Compound, Symmetry, System, Method, Result
tetragonal AlMgSi, P4/nmm, -, PBE+D3(BJ), density of states within about 0.2 eV of the Fermi level 0.357 states/eV per atom
InGaPSb, P4mm, -, optB88-vdW, density of states within about 0.2 eV of the Fermi level 0.391 states/eV per atom; mean Fermi velocity 7.589 10⁵ m/s
cubic AgAl2Cu, Fm-3m, -, WC, density of states within about 0.2 eV of the Fermi level 0.391 states/eV per atom; mean Fermi velocity 9.104 10⁵ m/s
B2 AgSc, -, at 2.5 GPa, revPBE, density of states within about 0.2 eV of the Fermi level 0.834 states/eV per atom; mean Fermi velocity 4.433 10⁵ m/s